Computed values

r2SCAN+rVV10 gives the reaction Ga(CH3)2* + H* → GaCH3* + CH4(g) (elimination from an adsorbed fragment; the group's CH3 leaves with the other site's H, and its Ga atom bonds to that site) at the two atoms of one dimer (Si-Ga(CH3)2 and Si-H) on 2×1-reconstructed Si(001) with all other surface sites terminated by H (cell area 2.36 nm²) a ZPE correction to E_a of -0.04 eV and a ΔZPE of the reaction to the separated products of 0.04 eV.